DFT results

r²SCAN gives a (3 1 2)-oriented surface of calcium hafnium oxide (CaHf4O9) (I-4) a surface energy per unit area of 1.41 J/m².
r²SCAN gives the (010) surface of MgNiGe2O6 (C2/c) a surface energy per unit area of 1.04 J/m².
r²SCAN gives a (10-11)-oriented surface of Be4Si3BC3N (R3m) (remark: may be polar) a surface energy per unit area of 2.36 J/m².
r²SCAN predicts that a (1 0 1)-oriented surface of GaAlTeO6 (P4_2nm) has a surface energy per unit area of 1.38 J/m².
r2SCAN+U predicts that a (0 1 2)-oriented surface of BiFeO3 (bismuth ferrite) (Pcca) has a surface energy per unit area of 0.70 J/m².
r2SCAN+rVV10 gives a (0 1 0)-oriented surface of ZnTiN2 (zinc titanium nitride) (Pmc2_1) a surface energy per unit area of 1.00 J/m².
GGA-PBEsol gives a (11-21)-oriented surface of erbium rhodium silicide (ErRh2Si3) (P6/mmm) a surface energy per unit area of 1.52 J/m².
r²SCAN gives a (0 1 0)-oriented surface of AgCuSe (copper silver selenide) (C2/m) (remark: may be polar) a surface energy per unit area of 0.34 J/m².
r²SCAN predicts that a (2 0 -7)-oriented surface of lanthanum yttrium hafnium nitride (La2Y5Hf6N15) (C2/m) has a surface energy per unit area of 1.76 J/m².
r²SCAN gives a (1 0 1)-oriented surface of LiCaLaWO6 (P-1) a surface energy per unit area of 0.87 J/m².
r²SCAN gives a (0 1 1)-oriented surface of Mg3Zn16AlO(OH)20F19 (P1) a surface energy per unit area of 0.74 J/m².
r²SCAN gives a (1 1 1)-oriented surface of strontium zinc silicide (Sr4Zn3Si20) (Pm-3n) a surface energy per unit area of 0.89 J/m².
r²SCAN predicts that a (1 1 1)-oriented surface of zirconium aluminum nitride (Zr6Al2N) (Fm-3m) has a surface energy per unit area of 1.71 J/m².
r²SCAN gives a (2 0 1)-oriented surface of Ti-Tc-Fe compound Ti2TcFe (P4/mmm) a surface energy per unit area of 2.70 J/m².
r²SCAN gives a (3 1 1)-oriented surface of nickel aluminum oxide (Ni2AlO4) (Fd-3m) a surface energy per unit area of 1.59 J/m².
r²SCAN gives the (111) surface of NaAgMgZnGa2S6 (C2) a surface energy per unit area of 0.49 J/m².
r²SCAN predicts that the (0001) surface of Mn2Fe7Si3 (P-3m1) has a surface energy per unit area of 2.11 J/m².
r²SCAN gives a (1 1 6)-oriented surface of dysprosium cobalt boride (DyCo2B2) (I4/mmm) (ISPIN = 1) a surface energy per unit area of 2.33 J/m².
r²SCAN gives a (0001)-oriented surface of cesium barium zinc phosphide (Cs2Ba2Zn3P4) (P-3m1) a surface energy per unit area of 0.24 J/m².
r²SCAN predicts that a (1 0 0)-oriented surface of AgIn23Sb8S48 (Pm) (remark: perhaps lowered by a distortion) has a surface energy per unit area of 0.33 J/m².
GGA-PBEsol predicts that a (0001)-oriented surface of LiZr2TaC2O2 (R-3m) has a surface energy per unit area of 0.74 J/m².
r²SCAN gives the (113) surface of Ta8CuAu3 (Pmmm) a surface energy per unit area of 2.25 J/m².
r²SCAN predicts that a (10-14)-oriented surface of silver gold tantalum oxide (Ag16AuTa15O48) (R-3) (remark: may be polar) has a surface energy per unit area of 1.09 J/m².
r²SCAN gives a (3 1 1)-oriented surface of Hf-Ni-Pt compound Hf3NiPt2 (Cmcm) (ISPIN = 1) a surface energy per unit area of 1.79 J/m².
r2SCAN+rVV10 gives a (0001)-oriented surface of Co3Se4 (tricobalt tetraselenide) (P-3m1) a surface energy per unit area of 0.29 J/m².
r²SCAN gives a (2 1 3)-oriented surface of silver manganese sulfide (AgMnS2) (I-42d) a surface energy per unit area of 0.50 J/m².
r²SCAN predicts that the (331) surface of PdSn2 (Fm-3m) has a surface energy per unit area of 0.66 J/m².
r²SCAN gives the (11-22) surface of Ba3HgNb2O9 (P-3m1) a surface energy per unit area of 0.86 J/m².
r²SCAN predicts that a (0 1 -1)-oriented surface of CsAlAs2SeS4 (P1) (remark: perhaps lowered by a distortion) has a surface energy per unit area of 0.40 J/m².
r²SCAN predicts that the (100) surface of Sc2CO (Fd-3m) has a surface energy per unit area of 1.29 J/m².
r2SCAN+U gives a (0 1 0)-oriented surface of copper magnesium nickel oxide (CuMg6Ni11O18) (P-1) (remark: may be polar) a surface energy per unit area of 1.57 J/m².
r²SCAN gives a (0 1 1)-oriented surface of ordered Sr0.5Ca0.5SO4 (P-1) a surface energy per unit area of 0.39 J/m².